{"formula": "AlN", "case": "aluminum-site lithium paired with aluminum-site scandium (LiAl–ScAl), charge -2, atom: Li with 4 N at 2.00 to 2.06 Å, part of the defect", "xc": "r2SCAN ΔSCF", "remark": "such values missed their lab check, which had only other elements", "Li 1s core-level binding energy shift relative to substitutional Li on the Al site in charge state -2 [eV]": 0.07, "initial-state component of the Li 1s XPS chemical shift, referenced to lithium substituting for aluminum in the -2 charge state [eV]": 0.11, "final-state contribution to the Li 1s core-level shift relative to Li on the Al site in charge state -2 [eV]": -0.04}